DFT results

Germanium substituting for gallium paired with iron substituting for gallium in monoclinic gallium oxide (charge +1, spin 5/2, on the Ga site with 4 O at a mean 1.84 Å and the Ga site with 6 O at a mean 2.00 Å, about C1 symmetry, nucleus: Fe with 6 O at 1.93 to 2.22 Å, part of the defect and with the most spin) was studied in PBEsol on HSE06 geometries (remark: transition-metal guests' couplings missed their lab check; the orbital term is left out, and may be large), where its isotropic ⁵⁷Fe hyperfine coupling constant A_iso equals -16.2 MHz and its ⁵⁷Fe dipolar hyperfine parameter A_dip (A∥ = A_iso + 2A_dip) equals 0.17 MHz. A Zn atom (bonded to 4 O at 1.99 to 2.10 Å) in amorphous indium-zinc oxide (1:2 In:Zn) (non-defective cell, melt-quench realization 6) was studied in LAK on r2SCAN geometries (remark: such values missed their lab check; a learned potential made the glass), where its electric quadrupole interaction constant C_Q(⁶⁷Zn) equals 15.8 MHz. a bilayer of HfSSe (Se-Hf-S from the bottom) on GaSe midway between AbbA BaC and AbbA CbA stacking (stacking listed bottom to top, anions in uppercase, layers strained to a common in-plane lattice constant) was studied in HSE06-D3(BJ) on r2SCAN+rVV10 geometries (remark: not checked against measurements), where its out-of-plane potential difference (top minus bottom, in vacuum) equals 39.4 mV. NH₂NH on CH₂CHCH₂-precovered Ir(111) (2.9 CH₂CHCH₂/nm²) (supercell area of 1.03 nm²) was studied in r2SCAN+rVV10//rev-vdW-DF2 (remark: the same calculation in rev-vdW-DF2 missed its lab check on clean surfaces; the layer rearranges into a higher form than its reference, and a lower one may exist), where its reaction energy of formation from gaseous NH₃ and gaseous H₂ equals 0.88 eV and its adsorption energy penalty vs. the clean surface (positive = weaker binding) equals 0.60 eV. Within r2SCAN with semicore states, an O atom (bonded to 1 In and 3 Ga at 1.87 to 2.65 Å) in amorphous indium-gallium oxide (1:5 In:Ga) (non-defective cell, melt-quench realization 3) (remark: such values missed their lab check; a learned potential made the glass) is found to have a nuclear quadrupole coupling constant C_Q of ¹⁷O of 2.94 MHz. C on Si's site next to C on Si's site in beta-Si3N4 (P63/m) (in its lowest form at each charge) was studied in DFT-HSE06 (remark: the pair may not be bound; not checked against measurements), where its Ω_rel at q = 0 equals -9.9 Å3, its dE_f/dε for biaxial strain in the (001) plane, tension positive, q = 0 equals 186 meV/%, its strain derivative of the defect formation energy for uniaxial stress along [100] (tensile strain positive), charge state 0, minimum over defect orientations equals 11 meV/% and its strain sensitivity of the defect formation energy under [100] uniaxial tensile stress, signed maximum over orientations (q = 0) equals 124 meV/%. the SiH₂I₂* → SiHI₂* + H* step on NiSi(111) with Ni/Si termination and a dmap precoverage of 1.9 nm⁻² (1.54 nm² cell, dmap: 1-dimethylamino-2-propoxide) was studied in harmonic transition-state theory on optB88-vdW//rev-vdW-DF2 (remark: the same calculation in rev-vdW-DF2 missed its lab check on clean surfaces' barriers; the layer has a lower arrangement that the search missed), where its log10 of the rate constant of the forward reaction in s⁻¹ at 200 °C equals 12.2, its log10 of the rate constant of the forward reaction in s⁻¹ at 300 °C equals 12.3, its log10 of the rate constant of the forward reaction in s⁻¹ at 400 °C equals 12.4 and its log10 of the unblocked reaction probability per gas-surface encounter at 300 °C (no blocking by the layer) equals 0.0. [Zr(C₇H₅O₃)(OH)₃(H₂O)₂] (solvent: water) (distorted octahedral, singlet, ligand bound by 1 carboxyl O, protonated at phenolic O; ligand, in any protonation state: salicylate) was studied in ωB97M-V/SMD//B3LYP-D4 with no outer waters, where its Zr–O(carboxyl) Wiberg bond index equals 0.45, its minimum zirconium–hydroxide Wiberg bond index equals 0.85, its highest Wiberg bond index (WBI) between Zr and a hydroxide ligand equals 0.89 and its WBI for the Zr–O_water bond equals 0.28. Ni(CH2CHCH2)Cp adsorbed on Si-terminated NiSi2(111) precovered with 5.2 CH2CHCH2 per nm² (1.15 nm² cell) was studied in r2SCAN+rVV10//rev-vdW-DF2 (remark: the same calculation in rev-vdW-DF2 missed its lab check on clean surfaces; the search may have missed a lower arrangement of the layer), where its ΔEf (ref. gaseous Ni(C3H5)(C5H5)) equals -0.64 eV. Within PBEsol on r2SCAN geometries, an interstitial Rh atom in organosilicate glass (SiCOH) with one methyl per three Si atoms (charge state +1, EF at midgap, averaged over the lowest-energy site of each cell) (remark: not checked against measurements; the glass is a bond-switching model) is found to have an incorporation energy with respect to bulk Rh of 4.80 eV and an incorporation energy relative to an isolated Rh atom of -1.88 eV. Within r2SCAN ΔSCF on HSE06 geometries, an N atom (bonded to 3 Si at 1.71 to 1.76 Å; 3.9 Å from the defect's centre; 4.3 Å into the amorphous Si3N4 from the interface) at an N vacancy (charge +1; 3.6 Å into the amorphous Si3N4 from the interface) in a stack of Si3N4 on Si(111) (remark: atoms' shifts narrowly missed their lab check; one small model of the interface; atoms move off their sites) is found to have a N 1s BE shift vs. the same atom without the defect of 0.87 eV. Within rev-vdW-DF2, the bond-breaking step that turns adsorbed SiCl₂F into adsorbed SiClF plus chlorine adatom on Si/Ti-terminated Ti₅Si₃(0001) (remark: the program warned about an electronic state) is found to have a r(Si···Cl) of the scissile bond in the transition structure of 2.86 Å, a rigid-slab imaginary frequency at the first-order saddle point, given as a positive number of 21 1/cm, a net charge on the adsorbate at the saddle point (Bader partitioning) of -1.02 e and an E_ZPE(TS) − E_ZPE(IS) of -0.02 eV. Within rev-vdW-DF2, an ordered monolayer of the phosphonic acid C6H2F5O3P (R-PO(OH)2 → RPO3H* + H*, R = pentafluorophenyl, H* on a surface anion) on rutile SnO₂, clean (110) surface (2.33 molecules/nm², 1 per cell) (remark: sensitive to the slab's thickness; protons moved, so the layer isn't quite the equation's product) is found to have an average number of bonds formed with the substrate of 2 per molecule and a bond length ⟨r(O_mol–Sn_surf)⟩ of 2.06 Å. an extra Ge atom in amorphous InGaZnO4 (charge +4, mean over cells) was studied in PBEsol on r2SCAN geometries (remark: not checked against measurements; a learned potential made the glass; a lower path may be missing; charge or spin leaves the guest in some cells), where its migration barrier over 10 Å from the lowest-energy site equals 3.79 eV. amorphous Ru₃₇Ta₃₇N₂₆ with one added Be atom (initially placed in the largest voids and relaxed, averaged over sites) was studied in DFT-r2SCAN (remark: a learned potential made the glass), where its m_Be at the transition state (TS) of the lowest-barrier hop equals 0 Bohr magnetons and its NN distance of Be (saddle point, lowest-barrier hop) equals 1.64 Å. Within DD-RSH-CAM, palladium substituting for antimony in rhombohedral antimony telluride is found to have a nearest-neighbour distance dNN of Pd (neighbour: Te), charge -1 of 2.68 Å, a distance of the Pd atom from the lattice site, charge -1 of 0.22 Å, a nearest-neighbour distance dNN of Pd (neighbour: Te), charge -2 of 2.77 Å, a distance of the Pd atom from the lattice site, charge -2 of 0.09 Å, a nearest-neighbour distance dNN of Pd (neighbour: Te), charge -3 of 2.64 Å and a distance of the Pd atom from the lattice site, charge -3 of 1.66 Å. Within rev-vdW-DF2//r2SCAN+rVV10, the reaction Si-H* + AlMe3 → Si-AlMe2* + CH4 (ligand exchange on a hydrogen-ended surface) on 4H-SiC(0001), with one H on each top Si atom (0.98 nm² cell) (remark: not checked against measurements; on the hexagonally stacked one of this polytype's two terraces) is found to have an Ea (from the adsorbed state) of 1.51 eV, a saddle-point energy relative to the reactant asymptote of 1.12 eV, a back-reaction barrier from the surface-bound products of 1.60 eV and an effective barrier with desorption included (largest climb from any state to a later one along the reaction path) of 1.51 eV. The reaction Ni* + 2 Cl* + 2 HNMe2(g) → Ni(NMe2)2(g) + 2 HCl(g) at the added Ni atom (originally bonded to 4 Cl) on NiCl₂(101̄4) with a single extra NiCl₂ formula unit (1.44 nm² supercell) was studied in HSE06-D3(BJ)//r2SCAN+rVV10 (remark: r2SCAN+rVV10 missed its lab check on which materials etch; its electronic state is in doubt), where its ΔE_overall per atom removed equals 3.50 eV. W migration by the interstitial mechanism in TiC (Fm-3m) was studied in DFT-r2SCAN, where its Q_Bader(W), lowest-energy state equals 1.89 e. The band of the N-C stretch of CH2 bonded to C and N (mixed with the N-C stretch of CH3 bonded to N; 2 modes per cell) at the reacting site after the step O-H* + O-Hf(NEtMe)3* → (O)2Hf(NEtMe)2* + HNEtMe (earlier: Hf(NEtMe)4 binds at O-H and loses NEtMe as HNEtMe) on amorphous SiO2 with 4.1 OH per nm² (1.5 nm² cell) was studied in rev-vdW-DF2 (remark: one small patch, and a learned potential made the glass; the product may have lower forms), where its avg. bond length (stretching bonds) equals 1.464 Å. H₃PO₄-induced splitting of Ge(OGeH₃)(OH)₂-OGeH₃ (GeO₂ model cluster) at its Ge–O bond under aqueous conditions (3 added explicit waters, c(etchant) = 1 mol/L, along the associative path) was studied in LC-ωPBE-D3(BJ)/SMD//B3LYP-D4 (remark: this method missed its lab check; the change with temperature is unreliable), where its lg(k/s⁻¹) per bond from Eyring theory at 80 °C and c(etchant) = 1 mol/L equals 6.0 and its lg(k/s⁻¹) per bond from Eyring theory at 160 °C and c(etchant) = 1 mol/L equals 5.2. Bismuth substituting for iridium in iridium monosilicide (Pnma, orthorhombic) was studied in DFT-r2SCAN (remark: not checked against measurements), where its Bi impurity formation energy, referenced to bulk Bi and bulk Ir equals 4.33 eV. An O atom (bonded to 2 In and 2 Ga at 1.97 to 2.17 Å) in amorphous In-Ga-Zn oxide (In:Ga:Zn = 1:4:1) (defect-free, quenched sample 4) was studied in LAK on r2SCAN geometries (remark: such values missed their lab check; a learned potential made the glass; the sign means little, as η is near 1), where its nuclear quadrupole coupling constant C_Q of ¹⁷O equals 1.53 MHz. Within DFT-r2SCAN, Si on Hf's site next to Ta on Hf's site in HfO2 (Pca21) (charge +1, C1 symmetry, local vibrational mode: the 2nd highest of 3, mainly a stretch of O-Si) (remark: the structure may be metastable in r2SCAN) is found to have a fractional contribution to the kinetic energy of the mode from one oxygen atom located 1.65 Å from the defect silicon of 0.47, a fractional contribution to the kinetic energy of the mode from one oxygen atom located 1.67 Å from the defect silicon of 0.26, a fraction of the mode's kinetic energy localized on the defect's Si atom of 0.15 and a fractional contribution to the kinetic energy of the mode from one oxygen atom located 1.70 Å from the defect silicon of 0.04. Within optB86b-vdW on r2SCAN geometries, rhodium substituting for nitrogen in divanadium nitride (P3̄1m, trigonal) (most stable of the symmetry-inequivalent sites) (remark: not checked against measurements) is found to have a solution energy of Rh relative to bulk Rh and N₂ of 6.29 eV. A surface Rh atom (bonded to H and 9 Rh; level with the adsorbate-free surface's top heavy atom; one of 2 alike) beside the adsorbed product of the step NH3 → NH2* + H* (NH3 dissociates at a bond to H) on bare Rh(111) (coverage 1.01 per nm²) was studied in r2SCAN+rVV10 (remark: the product may have lower forms), where its Rh-H bond distance equals 1.86 Å, its shortest Rh–Rh bond length equals 2.63 Å and its Rh-Rh bond length (max) equals 2.77 Å. Within DD-PBE0 on HSE06 geometries, indium substituting for zirconium in monoclinic zirconia (charge 0, spin 1/2, about C1 symmetry, nucleus: O with 2 Zr at 2.02 to 2.15 Å and 1 In at 2.12 Å, 3.04 Å from the atom with the most spin) (remark: a lower, rearranged state exists) is found to have a ¹⁷O isotropic hyperfine coupling constant of -1.95 MHz, an electron–nuclear dipolar coupling constant T for ¹⁷O (A∥ = A_iso + 2T) of -3.51 MHz, a CQ(¹⁷O) of -2.66 MHz and a site spin magnetisation (Voronoi-cell integration) of 0.018 electrons. the oxidation of the Si-H bond of Si(OH)-H on an edge of an H-saturated ten-atom Si cage, a cluster model of the (100) silicon face, by H₂O₂ in aqueous HF (3 additional explicit waters, 1 M preassociated etchant, alternative (not the lowest) path, one-step oxidation) was studied in r2SCAN-D4/SMD//B3LYP-D4 (remark: this method missed its lab check), where its overall free-energy barrier ΔG‡ (25 °C, largest climb from the reactants or any earlier minimum) equals 70.9 kJ mol⁻¹. Within DFT-r2SCAN, an ordered alloy with Sc substituting for 1 of 16 W atoms in tungsten (Im3̄m, cubic) (charge-neutral W₁₅Sc cell with Pm-3m symmetry, uniaxial tensile loading along [100], all other stress components relaxed to zero) is found to have a separation of the neighboring tungsten atoms pulled apart most under tensile loading to 0% strain of 3.207 Å, a separation of the neighboring tungsten atoms pulled apart most under tensile loading to 1% strain of 3.242 Å, a separation of the neighboring tungsten atoms pulled apart most under tensile loading to 2.5% strain of 3.294 Å, a separation of the neighboring tungsten atoms pulled apart most under tensile loading to 5% strain of 3.383 Å, a separation of the neighboring tungsten atoms pulled apart most under tensile loading to 7.5% strain of 3.475 Å and a separation of the neighboring tungsten atoms pulled apart most under tensile loading to 10% strain of 3.569 Å. Within transition-state theory on RPBE with r2SCAN+rVV10's prefactor, a single Pd atom adsorbed on Al(111) (remark: the same calculation in r2SCAN+rVV10 missed its lab check on barriers; only a scale, as the barrier is under 3 kT) is found to have a surface-diffusion hop rate per path, lowest-barrier direction, 25 °C of 1.7e+11 s⁻¹, a surface-diffusion hop rate per path, lowest-barrier direction, 100 °C of 2.8e+11 s⁻¹, a surface-diffusion hop rate per path, lowest-barrier direction, 250 °C of 5.2e+11 s⁻¹ and a surface-diffusion hop rate per path, lowest-barrier direction, 400 °C of 7.4e+11 s⁻¹. Within DFT (LDA), Sr- and W-codoped o-ZrO₂ (Pca2₁), Sr at 6.25% and W at 6.25% of the cation sublattice (zero external stress, single Zr₂₈Sr₂W₂O₆₄ SQS cell, concerted ferroelectric switching via tetragonal geometry) (remark: not checked against measurements; probably an upper bound) is found to have an activation barrier for ferroelectric switching of 17.7 meV per formula unit. Within harmonic transition-state theory on optB88-vdW//rev-vdW-DF2, the reaction CH2* → CH* + H* on Si-terminated TaSi2(10-12) precovered with 15.7 Si per nm² (1.53 nm² cell) (remark: the same calculation in rev-vdW-DF2 missed its lab check on clean surfaces' barriers; the surface itself rearranges; the layer rearranges into a higher form than its reference, and a lower one may exist; an adsorbed state may be short-lived; the layer has a lower arrangement that the search missed; the barrier may be too high, as the path starts above the reactants' lowest state; the layer is metastable; only an estimate, as no saddle converged) is found to have a log10 of the reverse rate constant in s⁻¹ at 300 °C, per site at unit coverages of -1.2.